Simulation summary

Task: estimate the HSE06 result for rhombohedral BaSrBiVO6 in #146 (lattice parameters set to BaSrBiSbO6 values).
Answer: mean distance to the nearest neighbour 2.063 Å and mean distance from the V site to its 6 nearest neighbours 1.949 Å